First-principles data

## surface reaction Si₃H₈(a) → SiH₃SiH₂(a) + SiH₃(a) on Si-terminated NbSi₂(101̄2) with I preadsorbed at 5.2 atoms nm⁻², A = 1.53 nm²
r²SCAN+rVV10//rev-vdW-DF2 results
remark: the same calculation in rev-vdW-DF2 missed its lab check on clean surfaces' barriers; DFT didn't follow the whole path; it binds differently on the clean surface; the clean surface's value is doubtful
energy of the transition state less that on the clean surface, both relative to the gas: 2.00 eV

## adsorbed SiHCl₃ on clean GaN(101̄0), molecularly adsorbed at 1.01 per nm²
rev-vdW-DF2//r²SCAN+rVV10 results
remark: not checked against measurements; at best metastable, as a reacted form is lower in r2SCAN+rVV10
adsorption energy (negative if bound): -0.60 eV

## CH₂CH(ads) → CH₂C(ads) + H(ads) on Al/Cu-terminated η2-CuAl(001) in the b < c < a axis setting
rev-vdW-DF2 results
C-H distance in the transition state (breaking bond): 1.89 Å
magnitude of the transition state's imaginary frequency (rigid slab): 673 cm-1
net Bader charge on the adsorbate in the transition state: -2.01 e
zero-point correction to the forward barrier: -0.15 eV

## gas-phase dissociation LaEt3 → LaEt2 + C2H5
r²SCAN-D4//ωB97X-D3(BJ) results
remark: not checked against measurements
bond dissociation energy at 0 K: 2.48 eV

## amorphous Al₂O₃ on an amorphous In₃GaZn₂O₈ substrate, O atom (bonded to 3 Al at 1.77 to 1.87 Å; 2.5 Å from the defect's centre; 2.7 Å into the amorphous Al2O3 from the interface) at an O vacancy (charge 0; 3.3 Å into the amorphous Al2O3 from the interface) in a stack
HSE06 hybrid DFT results
remark: one small model of the interface
intrinsic-atomic-orbital (IAO) charge of O (ground state): -0.89 e

## m-ZrO₂, N_O-Hf_Zr, charge 0, spin 1/2, on the O site with 3 Zr at a mean 2.09 Å, about C1 symmetry, nucleus: O with 1 Hf at 2.04 Å and 2 Zr at 2.08 to 2.16 Å, 2.82 Å from the atom with the most spin
r²SCAN on HSE06 geometries results
remark: this charge is never the stable one; in a test radical the isotropic part was over 25% off the all-electron value
isotropic ¹⁷O hyperfine coupling a: -10.6 MHz
axial ¹⁷O hyperfine coupling b (A∥ = a + 2b): -5.77 MHz

## uncovered (100) face of Si₀.₅Ge₀.₅, reconstructed into asymmetric dimers with primitive (2×2) periodicity, intact adsorbed AsH3, coverage 0.82 × 10¹⁴ cm⁻²
r²SCAN on r²SCAN+rVV10 geometries results
remark: one random arrangement of the alloy; at best metastable, as a reacted form is lower
shift of the vacuum level by the adsorbate (relative to the adsorbate-free surface): -0.69 eV

## amorphous mixed oxide of indium, gallium and zinc in the atomic proportions 1:4:1, Ga atom (bonded to 4 O; 3.74 Å from the defect) at an O vacancy holding one H (charge +1; as H on metal; the missing O was bonded to 1 In, 1 Ga and 1 Zn; nearest metals Ga at 1.9 Å, In at 2.2 Å, Zn at 2.2 Å, Ga at 3.4 Å and Ga at 3.6 Å)
LAK on r²SCAN geometries results
remark: such values missed their lab check; a learned potential made the glass
quadrupole coupling C_Q of ⁷¹Ga: -11.7 MHz

## Si₃N₄, nitrogen recoil atom, β-Si₃N₄, site on a C_3 axis, CN = 3 (Si), 182-atom cell, T = 0 K, E_PKA = 46.9 eV, initial velocity ≈3° off [101̄0], 6° from a PKA→neighbor bond, impact parameter b = 0.2 Å to Si at 1.7 Å along the path, one MD run
r2SCAN meta-GGA results
remark: not checked against measurements
energy stored in the relaxed damage: 8.60 eV

## Si, Crᵢ-In_Si, charge +1, spin 2, about Cs symmetry, nucleus: Cr with 9 Si at 2.52 to 2.85 Å and 1 In at 2.61 Å, part of the defect and with the most spin
PBEsol on HSE06 geometries results
net spin on the atom (in its Voronoi cell): 3.103 electrons

## hexagonal La2O3 in P-3m1, Zr on La's site next to interstitial H, charge +1, spin 1/2, about C1 symmetry, nucleus: La with 7 O at 2.35 to 2.73 Å, 3.44 Å from the atom with the most spin
HSE06 hybrid DFT results
remark: hardly checked against measurements for such a metal; this charge is never the stable one; the isotropic part lacks core polarization
isotropic ¹³⁹La hyperfine coupling a: 51.1 MHz
axial ¹³⁹La hyperfine coupling b (A∥ = a + 2b): 4.90 MHz

## a regular C-C bond near the interface of SiO2 on the polar faces of 4H-SiC (model 4), 1.1 Å into the 4H-SiC from interface 1, the Si face, (0001), of 4H-SiC against SiO2, total charge +1, reaction: among the atoms of C-H-C, a step that breaks C-H and forms C-C and O-H
r2SCAN meta-GGA results
remark: one path at one site in one model; a more direct path may be much lower; the products have a lower arrangement; not checked against measurements
reverse barrier: 1.05 eV

## freestanding (1̄11)-oriented monoclinic ZrO₂ (P21/c) thin film with a thickness of 6 cation layers, with 2 H2O taken up on each face, doped with 1 Ge for Zr per 44 Å² cell, dopants in the outermost cation layer
r²SCAN+rVV10 results
remark: not checked against measurements
solution energy (taking up rutile GeO2 and giving off monoclinic ZrO2): 0.479 eV per Ge

## (101) face of alpha-cristobalite SiO₂ carrying 4.9 hydroxyls per square nanometre as single silanols, Ga atom (in C2H6GaN; bonded to N, and to 2 O of the surface) of the adsorbed product of the step O-Ga(NMe2)2* + H → O-Ga(NMe2)* + HNMe2 (earlier: Ga(NMe2)3 monomer binds at O-H and loses NMe2 as HNMe2), coverage 0.61 × 10¹⁴ cm⁻²
HSE06 ΔSCF on r²SCAN+rVV10 geometries results
remark: its lab check passed, but had no case like this; its calibration, in a metal, may not carry over; the product may have lower forms; about the mean of a spin-split line
core-level Ga 2p3/2 binding energy (from the vacuum level of the adsorbate-free surface, calibrated to one measured line): 1123.51 eV

## amorphous mixed oxide of indium, gallium and zinc in the atomic proportions 1:3:2, O atom (bonded to 1 In and 2 Ga; 3.54 Å from the defect) at interstitial H (charge -1; as a hydroxyl; nearest metals Ga at 2.3 Å, Zn at 2.4 Å, Zn at 2.7 Å, In at 2.8 Å and Ga at 2.8 Å)
r2SCAN meta-GGA results
remark: such values missed their lab check; a learned potential made the glass; metals trap two of the electrons, and in HSE06 such forms are almost never as stable as charge +1; includes a lasting rearrangement of the glass
quadrupole coupling C_Q of ¹⁷O: 4.44 MHz
field-gradient asymmetry η: 0.29

## bare TiO₂(110) in the rutile structure, ordered monolayer of the carboxylic acid C12H22O2 (R-COOH → RCOO* + H*, R = undec-10-enyl, H* on a surface anion), molecules packed at 3.49 per nm², 2 to a cell
optB88-vdW on rev-vdW-DF2 geometries results
remark: not checked against measurements; sensitive to the slab's thickness; protons moved, so the layer isn't quite the equation's product
reaction energy per molecule (from the uncoated surface and the gas, negative if favourable): -2.86 eV